rutile TiO2, (110) film clamped to the lattice of RhO2, space group Cmm2, the ideal rutile cell's axes a ≤ b by LDA (remark: the same calculation in r2SCAN+rVV10 missed its lab check; the cell is polar, so this may be a frozen ferroelectric's response; r2SCAN+rVV10 missed a lab check of how strain shifts anatase's soft mode; undoped rutile TiO2 comes out much too soft) => frequency of the soft mode polarized along a 123 cm⁻¹, soft TO mode frequency for E ∥ b 123 cm⁻¹, frequency of the soft mode polarized along c 129 cm⁻¹, fraction of the a-axis ionic permittivity due to the soft mode 0.66, relative weight of the soft mode in the phonon part of the permittivity (E ∥ b) 0.66, soft-mode fraction of the ionic dielectric constant along c 0.33